Computed values

The neutral selenium vacancy (site 2 of 3) in orthorhombic ordered GaSe0.75S0.25 (Pmn21) (32-atom supercell) was studied in DFT-LDA, where its calculated max. energy gap near EF equals 0.317 eV and its calculated E_gap (HOMO-LUMO) equals 0.317 eV.

Within DSH, V substituting for Zn in wurtzite-stannite Cu2ZnGeS4 (Pmn21) (1 in 4) is found to have a calculated max. energy gap near EF of 2.044 eV, a calculated E_gap (HOMO-LUMO) of 2.044 eV, a net spin magnetic moment per cell of 3 Bohr magnetons and a maximum spin magnetic moment on a single atom of 2.553 Bohr magnetons. As measured, undoped Cu2ZnGeS4 (orthorhombic, Pmn21) has a band gap of 2.0 eV.